Computed values

Q: What does r2SCAN give for calcium silver phosphide (CaAgP) (space group P-62m)?
A: The ⟨q_Bader⟩(Ca) is 1.41 e, the ⟨q_Bader⟩(Ag) is -0.08 e and the ⟨q_Bader⟩(P) is -1.33 e.

Q: What does r2SCAN give for SrMgIn6 intermetallic (space group Amm2)?
A: The ⟨q_Bader⟩(Sr) is 1.32 e, the ⟨q_Bader⟩(Mg) is 1.37 e and the ⟨q_Bader⟩(In) is -0.45 e.

Task: estimate the r2SCAN result for AuSbO4 (space group Cc).
Answer: ⟨q_Bader⟩(Au) 1.33 e, ⟨q_Bader⟩(Sb) 3.05 e and ⟨q_Bader⟩(O) -1.10 e

Task: estimate the r2SCAN+rVV10 result for C26H18N6O12 (space group P-1).
Answer: ⟨q_Bader⟩(C) 0.26 e, ⟨q_Bader⟩(H) 0.19 e, ⟨q_Bader⟩(O) -0.74 e and ⟨q_Bader⟩(N) -0.21 e

Q: What does r2SCAN+rVV10 give for Ba4AgTlI2 (space group P2/m)?
A: The ⟨q_Bader⟩(Ba) is 1.24 e, the ⟨q_Bader⟩(Ag) is -1.37 e, the ⟨q_Bader⟩(Tl) is -1.81 e and the ⟨q_Bader⟩(I) is -0.89 e.

Q: What does r2SCAN give for CaPt4Al6 intermetallic (space group P-6m2)?
A: The ⟨q_Bader⟩(Ca) is 1.44 e, the ⟨q_Bader⟩(Pt) is -3.24 e and the ⟨q_Bader⟩(Al) is 1.92 e.

Q: What does r2SCAN give for Sc3Ir4Zn intermetallic (space group P4/mmm)?
A: The ⟨q_Bader⟩(Sc) is 1.63 e, the ⟨q_Bader⟩(Ir) is -1.35 e and the ⟨q_Bader⟩(Zn) is 0.53 e.

Task: estimate the r2SCAN result for MnCo3Zn2 (space group Cmmm).
Answer: ⟨q_Bader⟩(Mn) 0.47 e, ⟨q_Bader⟩(Co) -0.20 e and ⟨q_Bader⟩(Zn) 0.06 e

Task: estimate the r2SCAN+rVV10 result for lead tin bromide (PbSn5Br12) (space group C2/m).
Answer: ⟨q_Bader⟩(Pb) 1.19 e, ⟨q_Bader⟩(Sn) 1.18 e and ⟨q_Bader⟩(Br) -0.59 e

Task: estimate the r2SCAN result for magnesium palladium copper germanide (Mg2PdCuGe2) (space group Ibam).
Answer: ⟨q_Bader⟩(Mg) 1.59 e, ⟨q_Bader⟩(Pd) -0.88 e, ⟨q_Bader⟩(Cu) -0.28 e and ⟨q_Bader⟩(Ge) -1.02 e

Task: estimate the r2SCAN result for La6RuZn5 (space group Immm).
Answer: ⟨q_Bader⟩(La) 1.15 e, ⟨q_Bader⟩(Ru) -1.82 e and ⟨q_Bader⟩(Zn) -1.02 e

Q: What does r2SCAN give for CaYPdAu intermetallic (space group Amm2)?
A: The ⟨q_Bader⟩(Ca) is 1.38 e, the ⟨q_Bader⟩(Y) is 1.68 e, the ⟨q_Bader⟩(Pd) is -1.50 e and the ⟨q_Bader⟩(Au) is -1.55 e.

Task: estimate the r2SCAN result for Sr6PtAg2 intermetallic (space group P2_1/c).
Answer: ⟨q_Bader⟩(Sr) 1.05 e, ⟨q_Bader⟩(Pt) -2.27 e and ⟨q_Bader⟩(Ag) -2.03 e

Q: What does r2SCAN+rVV10 give for Rb5CuP2 (space group P63/mmc)?
A: The ⟨q_Bader⟩(Rb) is 0.70 e, the ⟨q_Bader⟩(Cu) is -0.22 e and the ⟨q_Bader⟩(P) is -1.63 e.

Q: What does r2SCAN give for InGa7As8 (space group F-43m)?
A: The ⟨q_Bader⟩(In) is 0.81 e, the ⟨q_Bader⟩(Ga) is 0.76 e and the ⟨q_Bader⟩(As) is -0.77 e.

Q: What does r2SCAN give for Ba2PtAuAl4 intermetallic (space group Amm2)?
A: The ⟨q_Bader⟩(Ba) is 1.19 e, the ⟨q_Bader⟩(Pt) is -3.78 e, the ⟨q_Bader⟩(Au) is -3.14 e and the ⟨q_Bader⟩(Al) is 1.13 e.

Task: estimate the r2SCAN result for RbBaPO4 (space group Pnma).
Answer: ⟨q_Bader⟩(Rb) 0.86 e, ⟨q_Bader⟩(Ba) 1.67 e, ⟨q_Bader⟩(P) 3.84 e and ⟨q_Bader⟩(O) -1.59 e

Task: estimate the r2SCAN+rVV10 result for ordered LaBiTe0.5Se0.5 (space group P4mm).
Answer: ⟨q_Bader⟩(La) 1.68 e, ⟨q_Bader⟩(Bi) -0.46 e, ⟨q_Bader⟩(Te) -1.17 e and ⟨q_Bader⟩(Se) -1.28 e

Q: What does r2SCAN+U give for V2(SO4)3 (space group C2/c)?
A: The ⟨q_Bader⟩(V) is 2.08 e, the ⟨q_Bader⟩(S) is 4.10 e and the ⟨q_Bader⟩(O) is -1.37 e.

Task: estimate the r2SCAN result for scandium copper aluminum germanide (Sc3CuAl3Ge2) (space group P-62m).
Answer: ⟨q_Bader⟩(Sc) 1.49 e, ⟨q_Bader⟩(Cu) -2.50 e, ⟨q_Bader⟩(Al) 0.93 e and ⟨q_Bader⟩(Ge) -2.38 e

Q: What does r2SCAN+rVV10 give for strontium platinum arsenide (Sr2PtAs3) (space group Fmmm)?
A: The ⟨q_Bader⟩(Sr) is 1.44 e, the ⟨q_Bader⟩(Pt) is -0.97 e and the ⟨q_Bader⟩(As) is -0.64 e.

Task: estimate the r2SCAN result for Hf4MnCo3 (space group Pmmm).
Answer: ⟨q_Bader⟩(Hf) 1.31 e, ⟨q_Bader⟩(Mn) -1.20 e and ⟨q_Bader⟩(Co) -1.35 e

Q: What does r2SCAN give for Hf2Ni4AlSi3 (space group P-4m2)?
A: The ⟨q_Bader⟩(Hf) is 1.77 e, the ⟨q_Bader⟩(Ni) is -1.26 e, the ⟨q_Bader⟩(Al) is 1.97 e and the ⟨q_Bader⟩(Si) is -0.16 e.

Task: estimate the r2SCAN+rVV10 result for C10H20I2N2O2Si2 (space group P2_1/c).
Answer: ⟨q_Bader⟩(N) -1.31 e, ⟨q_Bader⟩(H) 0.06 e, ⟨q_Bader⟩(Si) 2.88 e, ⟨q_Bader⟩(C) -0.04 e, ⟨q_Bader⟩(O) -1.34 e and ⟨q_Bader⟩(I) -0.65 e